DFT results

Within r²SCAN+U, CsMoCl<sub>4</sub> [Amm2] is found to have a ΔH<sub>f</sub> of -1.57 eV per atom.
MnFe3Al2 [Cmmm] was studied in GGA-PBEsol, where its ΔH<sub>f</sub> equals -0.21 eV per atom.
WFe<sub>4</sub>CoAl<sub>4</sub> [P4/m] was studied in r²SCAN, where its ΔH<sub>f</sub> equals -0.20 eV per atom.
Within r²SCAN, Mo2NiB2H [P4/mbm] is found to have a ΔH<sub>f</sub> of -0.30 eV per atom.
rocksalt LaP [Fm-3m] was studied in r²SCAN, where its ΔH<sub>f</sub> equals -1.82 eV per atom. When LaP (Fm-3m) is measured, the formation enthalpy is -72.2 kcal/mol (NaCl type).
Within GGA-PBE, Mg<sub>4</sub>Rh<sub>7</sub>P<sub>6</sub> [Im-3m] is found to have a ΔH<sub>f</sub> of -0.78 eV per atom.
Na<sub>14</sub>Cd<sub>2</sub>O<sub>9</sub> [P-3] was studied in r²SCAN, where its ΔH<sub>f</sub> equals -1.36 eV per atom.
Li<sub>2</sub>VO<sub>3</sub> [R-3c] was studied in r²SCAN, where its ΔH<sub>f</sub> equals -2.41 eV per atom.
SmAlO3 [Pnma] (no spin) was studied in GGA-PBE, where its ΔH<sub>f</sub> equals -3.25 eV per atom. When SmAlO3 (perovskite, Pnma) is measured, the formation enthalpy is -1790 kJ/mol (298 K).
Within r²SCAN, LuAgSe<sub>2</sub> [R-3m] is found to have a ΔH<sub>f</sub> of -1.33 eV per atom.
Na<sub>2</sub>MnReO<sub>6</sub> [P-1] was studied in r²SCAN, where its ΔH<sub>f</sub> equals -1.94 eV per atom.
Within r²SCAN+U, Co<sub>2</sub>F<sub>7</sub> [C222<sub>1</sub>] is found to have a ΔH<sub>f</sub> of -1.85 eV per atom.
Within r²SCAN, LuPtBe [P63/mmc] is found to have a ΔH<sub>f</sub> of -0.93 eV per atom.
Within r²SCAN, Mn<sub>3</sub>MoO<sub>6</sub> [R3] is found to have a ΔH<sub>f</sub> of -2.04 eV per atom.
RbAlW2O8 [P-3m1] was studied in r²SCAN, where its ΔH<sub>f</sub> equals -2.56 eV per atom.
Within r²SCAN, LiGaB2O5 [Pna21] is found to have a ΔH<sub>f</sub> of -2.41 eV per atom.